Formula	Space group	Case	Theory	Calculated band gap [eV]
Rh3Al	Pm-3m	on the lattice of Rh3Ga	HSE06	0.00
SrPtGa2Si	I4mm, No. 107	keeping the SrPtAl2Si lattice	HISS	0.00